Calculated properties

Crystal	System	Theory	Remark	Thermodynamic transition level ε(+3/+2) relative to the 4H-SiC valence band maximum [eV]
Si vacancy with added 4 H near the interface of SiO2 on the polar faces of 4H-SiC	distance from interface 1 0.7 Å, within 4H-SiC, (0001) Si-face in contact with SiO₂	HISS	one site in one model; one charge is only metastable; the defect moves or rebonds away from this site; includes a wider rearrangement of the stack; its depth differs with its charge; a broken-symmetry spin state; the same calculation in HSE06 missed its lab check	-1.34